Relaxed structures from a DFT study of Ir(CH2CHCH2)(CO)3 adsorbed on Ir(211) precovered with 7.7 CO per nm²

They can include metastable forms and reference structures, such as a clean host or a free molecule. Learned potentials proposed many of the starting structures, and made any amorphous part.

A slab (C20H5Ir121O17), relaxed in rev-vdW-DF2 with the first 60 atoms held:
163
Lattice="13.643 0 0 -2.7286 13.3674 0 0 0 30" pbc="T T F"
Ir 6.822 0 6
Ir -0.273 1.337 6
Ir 6.276 2.674 6
Ir -0.819 4.01 6
Ir 5.73 5.347 6
Ir -1.364 6.684 6
Ir 5.184 8.02 6
Ir -1.91 9.357 6
Ir 4.639 10.694 6
Ir -2.456 12.031 6
Ir 2.183 0.446 6.788
Ir 8.732 1.782 6.788
Ir 1.637 3.119 6.788
Ir 8.186 4.456 6.788
Ir 1.091 5.792 6.788
Ir 7.64 7.129 6.788
Ir 0.546 8.466 6.788
Ir 7.094 9.803 6.788
Ir 0 11.139 6.788
Ir 6.549 12.476 6.788
Ir 11.187 0.891 7.575
Ir 4.093 2.228 7.575
Ir 10.642 3.565 7.575
Ir 3.547 4.901 7.575
Ir 10.096 6.238 7.575
Ir 3.002 7.575 7.575
Ir 9.55 8.912 7.575
Ir 2.456 10.248 7.575
Ir 9.004 11.585 7.575
Ir 1.91 12.922 7.575
Ir 0 0 8.363
Ir 6.549 1.337 8.363
Ir -0.546 2.674 8.363
Ir 6.003 4.01 8.363
Ir -1.091 5.347 8.363
Ir 5.457 6.684 8.363
Ir -1.637 8.02 8.363
Ir 4.912 9.357 8.363
Ir -2.183 10.694 8.363
Ir 4.366 12.031 8.363
Ir 9.004 0.446 9.151
Ir 1.91 1.782 9.151
Ir 8.459 3.119 9.151
Ir 1.364 4.456 9.151
Ir 7.913 5.792 9.151
Ir 0.819 7.129 9.151
Ir 7.367 8.466 9.151
Ir 0.273 9.803 9.151
Ir 6.822 11.139 9.151
Ir -0.273 12.476 9.151
Ir 4.366 0.891 9.938
Ir 10.914 2.228 9.938
Ir 3.82 3.565 9.938
Ir 10.369 4.901 9.938
Ir 3.274 6.238 9.938
Ir 9.823 7.575 9.938
Ir 2.729 8.912 9.938
Ir 9.277 10.248 9.938
Ir 2.183 11.585 9.938
Ir 8.732 12.922 9.938
Ir 6.802 0 10.694
Ir 13.362 1.34 10.707
Ir 6.254 2.68 10.704
Ir 12.818 4.012 10.709
Ir 5.722 5.345 10.713
Ir 12.269 6.679 10.714
Ir 5.175 8.012 10.706
Ir 11.72 9.355 10.716
Ir 4.623 10.686 10.697
Ir 11.167 12.026 10.723
Ir 2.16 0.445 11.511
Ir 8.709 1.788 11.466
Ir 1.619 3.114 11.52
Ir 8.168 4.448 11.516
Ir 1.074 5.789 11.514
Ir 7.62 7.124 11.515
Ir 0.528 8.458 11.51
Ir 7.084 9.79 11.476
Ir -0.019 11.136 11.505
Ir 6.505 12.457 11.475
Ir 11.192 0.893 12.257
Ir 4.063 2.237 12.3
Ir 10.635 3.558 12.286
Ir 3.527 4.901 12.305
Ir 10.084 6.222 12.31
Ir 2.993 7.569 12.301
Ir 9.533 8.888 12.308
Ir 2.443 10.231 12.258
Ir 9.021 11.584 12.314
Ir 1.903 12.93 12.261
Ir 6.549 1.327 13.044
Ir 5.984 4.003 13.045
Ir 5.434 6.684 13.049
Ir 11.975 8.003 13.043
Ir 13.62 0.017 13.059
Ir 13.084 2.671 13.064
Ir 12.531 5.341 13.057
Ir 4.898 9.366 13.058
Ir 11.443 10.684 13.057
Ir 4.419 12.038 13.22
Ir 9.016 0.454 13.746
Ir 6.843 11.149 13.772
Ir 1.867 1.756 14.035
Ir 8.362 3.072 13.994
Ir 1.309 4.421 13.967
Ir 7.841 5.775 13.97
Ir 0.753 7.11 13.97
Ir 7.278 8.487 13.994
Ir 0.178 9.783 13.991
Ir -0.308 12.446 13.963
Ir 10.87 2.226 14.513
Ir 2.168 11.567 14.503
Ir 4.455 0.898 14.581
Ir 3.888 3.577 14.597
Ir 10.398 4.877 14.609
Ir 3.316 6.247 14.602
Ir 9.846 7.571 14.605
Ir 2.739 8.927 14.6
Ir 9.261 10.255 14.61
Ir 8.682 12.924 14.639
C 4.025 11.934 15.213
C -0.627 9.67 15.65
C 7.89 2.723 15.743
C 0.74 4.312 15.72
C 7.305 5.684 15.741
C 6.566 8.59 15.701
C 0.255 7.046 15.753
Ir -2.314 13.26 15.781
C -0.371 12.407 15.927
C 1.667 1.548 16.019
C 11.342 0.942 16.326
H 10.608 1.875 16.323
O 4.571 12.034 16.256
C 4.92 0.777 16.381
C 4.305 3.638 16.415
C 10.753 4.583 16.409
C 3.55 6.447 16.44
C 10.157 7.466 16.439
C 2.826 9.3 16.424
C 9.148 10.193 16.461
H 13.023 2.233 16.604
H 6.792 13.134 16.646
C 7.884 13.107 16.632
O -1.166 9.611 16.67
C 12.692 1.223 16.85
O 0.391 4.261 16.82
O 6.139 8.681 16.77
O 7.649 2.497 16.852
O 6.999 5.633 16.853
O -0.017 7.024 16.874
O 0.257 12.102 16.882
O 2.04 2.012 17.038
C -2.456 12.431 17.447
H 8.323 12.415 17.354
O 5.244 0.697 17.486
O 4.628 3.69 17.522
O 10.991 4.391 17.528
O 3.718 6.56 17.579
O 10.37 7.424 17.575
O 2.886 9.54 17.553
O 9.017 10.144 17.611
H 12.773 1.081 17.937
O 11.129 11.946 18.488

A slab (C20H5Ir121O17), relaxed in rev-vdW-DF2 with the first 60 atoms held:
163
Lattice="13.643 0 0 -2.7286 13.3674 0 0 0 30" pbc="T T F"
Ir 6.822 0 6
Ir -0.273 1.337 6
Ir 6.276 2.674 6
Ir -0.819 4.01 6
Ir 5.73 5.347 6
Ir -1.364 6.684 6
Ir 5.184 8.02 6
Ir -1.91 9.357 6
Ir 4.639 10.694 6
Ir -2.456 12.031 6
Ir 2.183 0.446 6.788
Ir 8.732 1.782 6.788
Ir 1.637 3.119 6.788
Ir 8.186 4.456 6.788
Ir 1.091 5.792 6.788
Ir 7.64 7.129 6.788
Ir 0.546 8.466 6.788
Ir 7.094 9.803 6.788
Ir 0 11.139 6.788
Ir 6.549 12.476 6.788
Ir 11.187 0.891 7.575
Ir 4.093 2.228 7.575
Ir 10.642 3.565 7.575
Ir 3.547 4.901 7.575
Ir 10.096 6.238 7.575
Ir 3.002 7.575 7.575
Ir 9.55 8.912 7.575
Ir 2.456 10.248 7.575
Ir 9.004 11.585 7.575
Ir 1.91 12.922 7.575
Ir 0 0 8.363
Ir 6.549 1.337 8.363
Ir -0.546 2.674 8.363
Ir 6.003 4.01 8.363
Ir -1.091 5.347 8.363
Ir 5.457 6.684 8.363
Ir -1.637 8.02 8.363
Ir 4.912 9.357 8.363
Ir -2.183 10.694 8.363
Ir 4.366 12.031 8.363
Ir 9.004 0.446 9.151
Ir 1.91 1.782 9.151
Ir 8.459 3.119 9.151
Ir 1.364 4.456 9.151
Ir 7.913 5.792 9.151
Ir 0.819 7.129 9.151
Ir 7.367 8.466 9.151
Ir 0.273 9.803 9.151
Ir 6.822 11.139 9.151
Ir -0.273 12.476 9.151
Ir 4.366 0.891 9.938
Ir 10.914 2.228 9.938
Ir 3.82 3.565 9.938
Ir 10.369 4.901 9.938
Ir 3.274 6.238 9.938
Ir 9.823 7.575 9.938
Ir 2.729 8.912 9.938
Ir 9.277 10.248 9.938
Ir 2.183 11.585 9.938
Ir 8.732 12.922 9.938
Ir 13.359 1.34 10.709
Ir 6.257 2.68 10.702
Ir 12.821 4.012 10.708
Ir 5.721 5.346 10.712
Ir 12.268 6.681 10.715
Ir 5.179 8.017 10.713
Ir 11.713 9.355 10.71
Ir 4.626 10.686 10.704
Ir 11.174 12.027 10.71
Ir 4.075 13.365 10.7
Ir 2.164 0.441 11.495
Ir 8.712 1.779 11.468
Ir 1.619 3.116 11.528
Ir 8.17 4.445 11.513
Ir 1.076 5.795 11.52
Ir 7.622 7.118 11.513
Ir 0.533 8.448 11.479
Ir 7.077 9.799 11.507
Ir -0.025 11.143 11.489
Ir 6.511 12.453 11.5
Ir 11.184 0.891 12.257
Ir 4.07 2.236 12.305
Ir 10.633 3.565 12.285
Ir 3.53 4.907 12.306
Ir 10.088 6.227 12.305
Ir 2.996 7.573 12.305
Ir 9.525 8.898 12.311
Ir 2.457 10.237 12.253
Ir 9.004 11.591 12.32
Ir 1.901 12.942 12.255
Ir 6.533 1.336 13.048
Ir 5.984 4.001 13.045
Ir 4.896 9.357 13.05
Ir 13.626 0.004 13.055
Ir 13.087 2.679 13.063
Ir 12.531 5.35 13.057
Ir 5.437 6.673 13.054
Ir 11.985 8.03 13.053
Ir 11.434 10.683 13.059
Ir 4.404 12.06 13.215
Ir 9.024 0.469 13.752
Ir 0.213 9.807 13.821
Ir 1.888 1.766 13.954
Ir 8.37 3.058 13.992
Ir 1.299 4.443 13.979
Ir 7.858 5.755 13.967
Ir 0.741 7.162 13.96
Ir 7.309 8.44 13.973
Ir 6.808 11.145 13.985
Ir -0.362 12.431 14.008
Ir 10.9 2.244 14.52
Ir 2.139 11.593 14.514
Ir 4.369 0.884 14.597
Ir 3.885 3.587 14.594
Ir 10.412 4.879 14.608
Ir 3.287 6.255 14.603
Ir 9.866 7.572 14.604
Ir 2.766 8.944 14.597
Ir 9.329 10.251 14.614
Ir 8.72 12.957 14.663
C 3.896 12.272 15.178
C -0.028 10.973 15.456
Ir 0.367 0.048 15.678
C 7.867 2.599 15.711
C 0.71 4.477 15.729
C 0.128 7.393 15.702
C 6.616 8.174 15.672
C 7.439 5.486 15.754
C 6.434 10.94 15.788
C 1.625 1.577 15.981
O 4.371 12.637 16.201
H 10.685 2.004 16.319
C 4.523 0.675 16.444
C 11.415 1.051 16.354
C 4.344 3.626 16.402
C 10.743 4.641 16.421
C 10.136 7.516 16.447
C 2.993 9.382 16.393
C 3.403 6.417 16.457
C 9.45 10.35 16.464
O -0.099 10.816 16.631
O 6.195 7.99 16.73
C 7.934 13.236 16.656
H 6.845 13.318 16.679
O 7.591 2.29 16.791
H 13.076 2.33 16.82
O 0.347 4.542 16.824
O -0.233 7.552 16.786
C 12.738 1.298 16.931
O 7.228 5.305 16.874
O 6.272 10.781 16.919
O 1.984 2.142 16.956
C -2.028 12.611 17.32
H 8.354 12.539 17.386
O 4.69 3.668 17.503
O 10.96 4.472 17.547
O 3.174 9.654 17.503
O 4.627 0.526 17.584
O 3.474 6.503 17.608
O 10.313 7.496 17.589
O 9.488 10.401 17.621
H 12.806 0.997 17.985
O -1.865 12.192 18.38

A slab (C20H5Ir121O17), relaxed in rev-vdW-DF2 with the first 60 atoms held:
163
Lattice="13.643 0 0 -2.7286 13.3674 0 0 0 30" pbc="T T F"
Ir 6.822 0 6
Ir -0.273 1.337 6
Ir 6.276 2.674 6
Ir -0.819 4.01 6
Ir 5.73 5.347 6
Ir -1.364 6.684 6
Ir 5.184 8.02 6
Ir -1.91 9.357 6
Ir 4.639 10.694 6
Ir -2.456 12.031 6
Ir 2.183 0.446 6.788
Ir 8.732 1.782 6.788
Ir 1.637 3.119 6.788
Ir 8.186 4.456 6.788
Ir 1.091 5.792 6.788
Ir 7.64 7.129 6.788
Ir 0.546 8.466 6.788
Ir 7.094 9.803 6.788
Ir 0 11.139 6.788
Ir 6.549 12.476 6.788
Ir 11.187 0.891 7.575
Ir 4.093 2.228 7.575
Ir 10.642 3.565 7.575
Ir 3.547 4.901 7.575
Ir 10.096 6.238 7.575
Ir 3.002 7.575 7.575
Ir 9.55 8.912 7.575
Ir 2.456 10.248 7.575
Ir 9.004 11.585 7.575
Ir 1.91 12.922 7.575
Ir 0 0 8.363
Ir 6.549 1.337 8.363
Ir -0.546 2.674 8.363
Ir 6.003 4.01 8.363
Ir -1.091 5.347 8.363
Ir 5.457 6.684 8.363
Ir -1.637 8.02 8.363
Ir 4.912 9.357 8.363
Ir -2.183 10.694 8.363
Ir 4.366 12.031 8.363
Ir 9.004 0.446 9.151
Ir 1.91 1.782 9.151
Ir 8.459 3.119 9.151
Ir 1.364 4.456 9.151
Ir 7.913 5.792 9.151
Ir 0.819 7.129 9.151
Ir 7.367 8.466 9.151
Ir 0.273 9.803 9.151
Ir 6.822 11.139 9.151
Ir -0.273 12.476 9.151
Ir 4.366 0.891 9.938
Ir 10.914 2.228 9.938
Ir 3.82 3.565 9.938
Ir 10.369 4.901 9.938
Ir 3.274 6.238 9.938
Ir 9.823 7.575 9.938
Ir 2.729 8.912 9.938
Ir 9.277 10.248 9.938
Ir 2.183 11.585 9.938
Ir 8.732 12.922 9.938
Ir 13.359 1.329 10.706
Ir 6.259 2.677 10.699
Ir 12.813 4.009 10.7
Ir 5.715 5.346 10.712
Ir 12.268 6.685 10.71
Ir 5.178 8.02 10.714
Ir 11.719 9.356 10.716
Ir 4.63 10.687 10.704
Ir 11.177 12.024 10.722
Ir 4.074 13.361 10.701
Ir 2.159 0.443 11.503
Ir 8.713 1.776 11.469
Ir 1.621 3.109 11.489
Ir 8.169 4.444 11.509
Ir 1.078 5.793 11.483
Ir 7.622 7.115 11.512
Ir 0.527 8.457 11.519
Ir 7.08 9.797 11.51
Ir -0.02 11.134 11.524
Ir 6.511 12.449 11.502
Ir 11.188 0.887 12.254
Ir 4.072 2.24 12.292
Ir 10.635 3.564 12.274
Ir 3.541 4.913 12.294
Ir 10.089 6.222 12.3
Ir 2.991 7.585 12.305
Ir 9.523 8.894 12.31
Ir 2.447 10.238 12.256
Ir 9.008 11.59 12.326
Ir 1.894 12.938 12.265
Ir 6.539 1.333 13.043
Ir 5.99 4.001 13.04
Ir 11.974 7.996 13.041
Ir 13.625 0.023 13.066
Ir -0.542 2.692 13.077
Ir 12.548 5.326 13.068
Ir 5.436 6.676 13.054
Ir 4.89 9.356 13.055
Ir 11.441 10.681 13.057
Ir 4.395 12.056 13.218
Ir 9.026 0.46 13.754
Ir 1.349 4.434 13.771
Ir 1.862 1.824 14.021
Ir 8.364 3.06 13.989
Ir 7.857 5.754 13.965
Ir 0.742 7.064 13.995
Ir 7.303 8.439 13.972
Ir 0.167 9.764 14.001
Ir 6.806 11.148 13.987
Ir -0.345 12.446 13.982
Ir 10.88 2.241 14.499
Ir 2.127 11.566 14.496
Ir 4.401 0.905 14.58
Ir 3.88 3.601 14.582
Ir 10.418 4.877 14.599
Ir 3.267 6.232 14.596
Ir 9.857 7.567 14.604
Ir 2.738 8.929 14.604
Ir 9.326 10.246 14.611
Ir 8.744 12.958 14.659
C 3.878 12.237 15.191
C 7.886 2.615 15.717
C 0.223 6.649 15.723
C 6.593 8.178 15.664
C -0.486 9.516 15.711
Ir 0.487 0.102 15.818
C 7.468 5.502 15.761
C 6.456 10.953 15.796
C -0.401 12.416 15.946
C 1.646 1.803 16.009
O 4.348 12.582 16.22
C 11.443 1.094 16.297
H 10.622 1.976 16.287
C 4.707 0.885 16.418
H 13.054 2.495 16.43
C 4.353 3.744 16.382
C 10.836 4.606 16.389
C 3.342 6.448 16.449
C 10.139 7.453 16.442
C 2.953 9.388 16.395
C 9.422 10.278 16.463
O 6.155 7.997 16.717
C 8.052 13.247 16.683
C 12.77 1.499 16.785
O 7.638 2.316 16.806
O -0.071 6.369 16.804
O -0.914 9.346 16.77
H 6.962 13.273 16.755
O 7.281 5.337 16.888
O 6.313 10.8 16.931
O 0.2 12.039 16.894
O 1.921 2.423 16.976
H 8.535 12.594 17.414
O 4.707 3.845 17.476
O 11.129 4.419 17.495
O 3.125 9.67 17.505
C -2.394 12.744 17.535
O 4.922 0.857 17.552
O 3.385 6.556 17.598
O 10.325 7.402 17.582
O 9.44 10.28 17.622
H 12.87 1.468 17.879
O -2.431 12.342 18.612

A slab (C20H5Ir121O17), relaxed in rev-vdW-DF2 with the first 60 atoms held:
163
Lattice="13.643 0 0 -2.7286 13.3674 0 0 0 30" pbc="T T F"
Ir 6.822 0 6
Ir -0.273 1.337 6
Ir 6.276 2.674 6
Ir -0.819 4.01 6
Ir 5.73 5.347 6
Ir -1.364 6.684 6
Ir 5.184 8.02 6
Ir -1.91 9.357 6
Ir 4.639 10.694 6
Ir -2.456 12.031 6
Ir 2.183 0.446 6.788
Ir 8.732 1.782 6.788
Ir 1.637 3.119 6.788
Ir 8.186 4.456 6.788
Ir 1.091 5.792 6.788
Ir 7.64 7.129 6.788
Ir 0.546 8.466 6.788
Ir 7.094 9.803 6.788
Ir 0 11.139 6.788
Ir 6.549 12.476 6.788
Ir 11.187 0.891 7.575
Ir 4.093 2.228 7.575
Ir 10.642 3.565 7.575
Ir 3.547 4.901 7.575
Ir 10.096 6.238 7.575
Ir 3.002 7.575 7.575
Ir 9.55 8.912 7.575
Ir 2.456 10.248 7.575
Ir 9.004 11.585 7.575
Ir 1.91 12.922 7.575
Ir 0 0 8.363
Ir 6.549 1.337 8.363
Ir -0.546 2.674 8.363
Ir 6.003 4.01 8.363
Ir -1.091 5.347 8.363
Ir 5.457 6.684 8.363
Ir -1.637 8.02 8.363
Ir 4.912 9.357 8.363
Ir -2.183 10.694 8.363
Ir 4.366 12.031 8.363
Ir 9.004 0.446 9.151
Ir 1.91 1.782 9.151
Ir 8.459 3.119 9.151
Ir 1.364 4.456 9.151
Ir 7.913 5.792 9.151
Ir 0.819 7.129 9.151
Ir 7.367 8.466 9.151
Ir 0.273 9.803 9.151
Ir 6.822 11.139 9.151
Ir -0.273 12.476 9.151
Ir 4.366 0.891 9.938
Ir 10.914 2.228 9.938
Ir 3.82 3.565 9.938
Ir 10.369 4.901 9.938
Ir 3.274 6.238 9.938
Ir 9.823 7.575 9.938
Ir 2.729 8.912 9.938
Ir 9.277 10.248 9.938
Ir 2.183 11.585 9.938
Ir 8.732 12.922 9.938
Ir 6.801 -0.001 10.709
Ir 13.355 1.331 10.716
Ir 6.258 2.674 10.715
Ir 12.811 4.008 10.713
Ir 5.714 5.343 10.721
Ir 12.265 6.679 10.708
Ir 5.175 8.017 10.71
Ir 11.721 9.356 10.711
Ir 4.637 10.69 10.701
Ir 11.181 12.028 10.708
Ir 2.167 0.44 11.512
Ir 8.714 1.78 11.477
Ir 1.625 3.088 11.473
Ir 8.162 4.448 11.516
Ir 1.076 5.781 11.48
Ir 7.626 7.125 11.51
Ir 0.521 8.475 11.476
Ir 7.072 9.798 11.52
Ir -0.021 11.132 11.513
Ir 6.536 12.468 11.476
Ir 11.19 0.881 12.29
Ir 4.079 2.219 12.341
Ir 10.628 3.556 12.296
Ir 3.543 4.873 12.305
Ir 10.091 6.224 12.297
Ir 2.994 7.583 12.262
Ir 9.538 8.902 12.296
Ir 2.459 10.256 12.262
Ir 8.999 11.563 12.299
Ir 1.901 12.901 12.313
Ir 10.897 13.361 13.044
Ir 6.536 1.314 13.074
Ir 13.078 2.695 13.069
Ir 5.969 3.999 13.068
Ir 12.548 5.34 13.107
Ir 5.448 6.676 13.059
Ir 12.008 7.995 13.057
Ir 4.888 9.363 13.055
Ir 11.442 10.684 13.054
Ir 4.356 12.043 13.068
Ir 8.984 0.433 13.756
Ir 1.328 4.467 13.811
Ir 0.777 7.098 13.792
Ir 1.834 1.799 13.974
Ir 8.376 3.056 13.981
Ir 7.849 5.779 13.955
Ir 7.305 8.465 13.961
Ir 0.217 9.753 13.95
Ir 6.744 11.167 13.984
Ir -0.335 12.458 13.966
Ir 3.194 6.27 14.549
Ir 4.393 0.886 14.606
Ir 10.895 2.198 14.595
Ir 3.8 3.598 14.637
Ir 10.357 4.878 14.602
Ir 9.916 7.583 14.597
Ir 2.741 8.874 14.569
Ir 9.316 10.249 14.604
Ir 2.222 11.556 14.594
Ir 8.782 12.931 14.592
C 1.105 1.825 15.671
C 7.873 2.628 15.704
C 7.406 5.702 15.747
C -0.333 9.539 15.703
C 6.145 11.392 15.725
C -0.834 12.386 15.748
C 6.915 8.526 15.775
C 3.613 7.716 15.962
Ir 1.128 5.64 16.157
C 10.573 7.497 16.333
C 4.705 0.726 16.431
C 2.586 11.061 16.362
C 9.274 12.918 16.388
C 10.813 2.047 16.453
C 4.731 3.93 16.531
C 10.154 4.783 16.452
C 9.52 10.13 16.453
O 0.67 1.832 16.742
H 5.5 3.178 16.692
H 5.059 4.96 16.668
O 7.606 2.337 16.792
O -0.678 9.453 16.801
O 5.794 11.561 16.812
C 3.383 3.642 16.873
O 7.196 5.668 16.883
O 6.747 8.603 16.914
O -1.101 12.353 16.871
C -0.236 4.701 17.021
O 4.081 7.769 17.046
H 3.108 2.613 17.106
O 11.056 7.453 17.385
C 2.542 4.681 17.498
C 1.068 6.996 17.465
O 2.791 10.852 17.483
O 9.624 12.947 17.489
O 4.911 0.668 17.57
O 10.698 1.933 17.597
O 9.929 4.737 17.585
O 9.645 10.066 17.6
O 12.698 4.1 17.702
H 3.158 5.512 17.864
H 1.948 4.259 18.319
O 1.051 7.776 18.309

A slab (C20H5Ir121O17), relaxed in rev-vdW-DF2 with the first 60 atoms held:
163
Lattice="13.643 0 0 -2.7286 13.3674 0 0 0 30" pbc="T T F"
Ir 6.822 0 6
Ir -0.273 1.337 6
Ir 6.276 2.674 6
Ir -0.819 4.01 6
Ir 5.73 5.347 6
Ir -1.364 6.684 6
Ir 5.184 8.02 6
Ir -1.91 9.357 6
Ir 4.639 10.694 6
Ir -2.456 12.031 6
Ir 2.183 0.446 6.788
Ir 8.732 1.782 6.788
Ir 1.637 3.119 6.788
Ir 8.186 4.456 6.788
Ir 1.091 5.792 6.788
Ir 7.64 7.129 6.788
Ir 0.546 8.466 6.788
Ir 7.094 9.803 6.788
Ir 0 11.139 6.788
Ir 6.549 12.476 6.788
Ir 11.187 0.891 7.575
Ir 4.093 2.228 7.575
Ir 10.642 3.565 7.575
Ir 3.547 4.901 7.575
Ir 10.096 6.238 7.575
Ir 3.002 7.575 7.575
Ir 9.55 8.912 7.575
Ir 2.456 10.248 7.575
Ir 9.004 11.585 7.575
Ir 1.91 12.922 7.575
Ir 0 0 8.363
Ir 6.549 1.337 8.363
Ir -0.546 2.674 8.363
Ir 6.003 4.01 8.363
Ir -1.091 5.347 8.363
Ir 5.457 6.684 8.363
Ir -1.637 8.02 8.363
Ir 4.912 9.357 8.363
Ir -2.183 10.694 8.363
Ir 4.366 12.031 8.363
Ir 9.004 0.446 9.151
Ir 1.91 1.782 9.151
Ir 8.459 3.119 9.151
Ir 1.364 4.456 9.151
Ir 7.913 5.792 9.151
Ir 0.819 7.129 9.151
Ir 7.367 8.466 9.151
Ir 0.273 9.803 9.151
Ir 6.822 11.139 9.151
Ir -0.273 12.476 9.151
Ir 4.366 0.891 9.938
Ir 10.914 2.228 9.938
Ir 3.82 3.565 9.938
Ir 10.369 4.901 9.938
Ir 3.274 6.238 9.938
Ir 9.823 7.575 9.938
Ir 2.729 8.912 9.938
Ir 9.277 10.248 9.938
Ir 2.183 11.585 9.938
Ir 8.732 12.922 9.938
Ir 13.347 1.334 10.707
Ir 6.251 2.672 10.711
Ir 12.801 4.01 10.715
Ir 5.717 5.348 10.712
Ir 12.266 6.682 10.713
Ir 5.16 8.017 10.72
Ir 11.708 9.35 10.717
Ir 4.624 10.689 10.711
Ir 11.172 12.025 10.704
Ir 4.068 13.361 10.711
Ir 2.164 0.443 11.468
Ir 8.714 1.78 11.464
Ir 1.614 3.127 11.477
Ir 8.164 4.461 11.48
Ir 1.075 5.78 11.496
Ir 7.623 7.12 11.499
Ir 0.527 8.468 11.495
Ir 7.074 9.806 11.501
Ir -0.018 11.12 11.479
Ir 6.53 12.464 11.475
Ir 11.194 0.884 12.289
Ir 4.102 2.233 12.292
Ir 10.64 3.573 12.294
Ir 3.539 4.898 12.3
Ir 10.094 6.235 12.307
Ir 3.002 7.576 12.308
Ir 9.543 8.909 12.301
Ir 2.445 10.247 12.301
Ir 9.001 11.587 12.295
Ir 1.913 12.918 12.292
Ir 0.016 0.004 13.087
Ir 6.55 1.337 13.107
Ir 13.089 2.662 13.079
Ir 6.002 3.993 13.074
Ir 12.544 5.351 13.082
Ir 5.448 6.692 13.086
Ir 12.002 8.011 13.084
Ir 4.907 9.346 13.085
Ir 11.45 10.701 13.079
Ir 4.356 12.048 13.074
Ir 8.959 0.453 13.761
Ir 1.873 1.764 13.761
Ir 8.422 3.093 13.768
Ir 0.789 7.122 13.783
Ir 7.34 8.461 13.788
Ir -0.318 12.478 13.762
Ir 1.282 4.434 13.991
Ir 7.836 5.771 13.988
Ir 0.188 9.788 13.996
Ir 6.739 11.14 13.976
Ir 4.223 0.862 14.63
Ir 10.787 2.196 14.624
Ir 3.854 3.561 14.588
Ir 10.389 4.887 14.592
Ir 3.249 6.237 14.601
Ir 9.808 7.58 14.597
Ir 2.708 8.902 14.602
Ir 9.238 10.238 14.604
Ir 2.207 11.601 14.588
Ir 8.811 12.95 14.591
C -0.405 9.722 15.746
C 6.193 11.219 15.738
C 0.769 4.226 15.755
C 7.359 5.536 15.756
C 9.676 13.242 16.21
C 3.668 0.758 16.402
C 10.415 2.006 16.436
C 4.436 3.492 16.356
C 10.842 4.87 16.4
C 10.02 7.642 16.446
C 2.684 11.888 16.365
C 3.389 6.182 16.456
C 2.85 9.009 16.454
C 9.183 10.388 16.457
O 6.078 8.249 16.737
O -0.763 9.683 16.844
O 5.881 11.291 16.849
O 0.477 4.095 16.865
O 7.105 5.375 16.872
O 13.029 0.075 17.164
O 4.856 3.459 17.434
O 3.262 0.682 17.481
O 11.171 4.868 17.508
O 3.035 12.078 17.452
O 10.141 1.869 17.55
O 3.481 6.153 17.609
O 10.172 7.689 17.592
O 2.954 9.072 17.605
O 9.12 10.481 17.61
C 6.223 8.193 17.887
H 5.486 10.796 19.281
O 8.542 5.883 19.747
C 7.747 6.716 19.732
Ir 6.417 8.096 19.771
H 7.862 10.46 20.104
C 5.672 10.166 20.151
C 4.856 7.232 20.532
C 7.015 10.008 20.622
O 3.91 6.689 20.895
H 4.851 10.117 20.868
C 7.193 9.048 21.66
H 8.203 8.781 21.971
H 6.425 8.948 22.429
